formula  space group  case  functional  result
tetragonal strontium nickel tungstate  -  (100) face  r2SCAN+U  E_ads(H) on an anion -0.14 eV
Al3NiHf2  P6_3/mmc  (11-20) face  r2SCAN  work function Φ 4.31 eV